crystal & system & theory & remark & product desorption energy [eV] \\
\hline
α-cristobalite SiO2(101) with 4.9 single silanols per nm² & etch step (*O)2(*S)SiF + HF(g) + NH3(g) → (*O)(*S)SiF2 + *OH + NH3(g) (HF breaking the Si-O back bond, with NH3 as the proton's relay; S in place of one of the site's O neighbours), 1.63 nm² cell & RPBE//r2SCAN+rVV10 & not checked against measurements; a better way to the gas may need less; the product is barely a minimum & 0.03 \\